Crystal  Space group  System  Functional  Remark  Result
diamond-cubic Ge  -  (H_i + Si_Ge) complex, at the measured lattice, charge 0, spin 1/2, about C3v symmetry, nucleus: Ge with 4 Ge at 2.44 to 2.45 Å, 5.91 Å from the atom with the most spin, mean of 3 alike  DD-PBE0 on HSE06 geometries  this charge is never the stable one; probably depends on the cell's size  Voronoi spin population of the atom 0.011 electrons
diamond cubic Si  Fd-3m  Sb on Si's site next to Se on Si's site, charge 0, spin 1/2, about C3v symmetry, nucleus: Si with 4 Si at 2.36 Å, 3.67 Å from the atom with the most spin, mean of 6 alike  HSE06  probably depends on the cell's size  Voronoi spin population of the atom 0.012 electrons; s-projected spin magnetization within the atom's PAW sphere 0.001 electrons; atomic p spin population ρp (PAW sphere) 0.001 electrons; d-orbital spin population in the atom's PAW sphere 0.001 electrons